formula  space group  system  functional  remark  result
Sn3In  Fm-3m, #225  -  DFT-r2SCAN  doubtful  density of states within about 0.4 eV of the Fermi level 0.559 states/eV per atom
Al4Sb3P  P-43m, #215  silicon-on-antimony substitution (SiSb), on 1 of 12 sublattice sites  DFT-PBE  -  lattice constant a 6.011 Å; mean distance from the doped site to its 4 nearest neighbours 2.460 Å; change in volume per atom -1.627 %